Calculated properties

r2SCAN + a Boltzmann size-effect model gives ScOs2 (P63/mmc) ((11-20) top surface, current in that plane and perpendicular to [0001], single crystal with fully diffuse surfaces) (remark: not checked against measurements; its bulk resistivity comes from a calculation that missed its lab check; the mean free path is too short for Boltzmann transport to be reliable) a ρ(295 K) of a square wire, w = h = 5 nm of 137 μΩ·cm, a ρ(295 K) of a square wire, w = h = 10 nm of 120 μΩ·cm and a ρ(295 K) of a square wire, w = h = 20 nm of 112 μΩ·cm.

r2SCAN + a Boltzmann size-effect model predicts that NiCuSb2 (P-3m1) ((11-20) top surface, current in that plane and perpendicular to [0001], single crystal with fully diffuse surfaces) (remark: not checked against measurements; its bulk resistivity comes from a calculation that missed its lab check) has a ρ(295 K) of a square wire, w = h = 5 nm of 29.1 μΩ·cm, a ρ(295 K) of a square wire, w = h = 10 nm of 18.5 μΩ·cm and a ρ(295 K) of a square wire, w = h = 20 nm of 13.1 μΩ·cm.

r2SCAN + a Boltzmann size-effect model gives Mo2CoB2 (Immm) ((110) top surface, current in that plane and perpendicular to [1-11], single crystal with fully diffuse surfaces) (remark: not checked against measurements; its bulk resistivity comes from a calculation that missed its lab check) a ρ(295 K) of a square wire, w = h = 5 nm of 42.4 μΩ·cm, a ρ(295 K) of a square wire, w = h = 10 nm of 31.3 μΩ·cm and a ρ(295 K) of a square wire, w = h = 20 nm of 25.9 μΩ·cm.

r2SCAN + a Boltzmann size-effect model gives PtPb (P63/mmc) ((0001) top surface, current in that plane and perpendicular to [11-20], single crystal with fully diffuse surfaces) (remark: not checked against measurements; its bulk resistivity comes from a calculation that missed its lab check) a ρ(295 K) of a square wire, w = h = 5 nm of 30.7 μΩ·cm, a ρ(295 K) of a square wire, w = h = 10 nm of 22.1 μΩ·cm and a ρ(295 K) of a square wire, w = h = 20 nm of 17.7 μΩ·cm.